Calculations on titanium orthosilicate [Cc, monoclinic] with rigid-ion Morse (force field) yield a G_H of 11.77 GPa, a VRH-averaged elastic modulus E of 27.12 GPa, a Poisson's ratio (Hill) of 0.152, a v_L (polycrystal) of 3.971 km/s, a transverse elastic wave velocity in the polycrystal of 2.543 km/s and a Debye temperature from elastic constants of 300.1 K.

Calculations on InGa2PAs2 [P3m1] with PET-OMAD-S (machine-learned potential) yield a G_H of 31.37 GPa, a VRH-averaged elastic modulus E of 80.66 GPa, a C11 of 108.2 GPa, a C12 of 40.47 GPa, a C13 of 35.06 GPa and a C33 of 126.8 GPa.

Calculations on ZrZn2Ga [P4/mmm] with MACE-MPA-0 (machine-learned potential) yield a G_H of 72.49 GPa, a VRH-averaged elastic modulus E of 180.3 GPa, a C11 of 200.9 GPa, a C12 of 90.74 GPa, a C13 of 73.35 GPa and a C33 of 182.2 GPa.

With PET-OMat-S (machine-learned potential), we obtain for In5AlSbPAs4 [Pm, monoclinic] a G_H of 24.95 GPa, a VRH-averaged elastic modulus E of 63.95 GPa, a Poisson's ratio (Hill) of 0.282, a H_V (empirical estimate) of 3.767 GPa, a v_L (polycrystal) of 4.044 km/s and a transverse elastic wave velocity in the polycrystal of 2.229 km/s.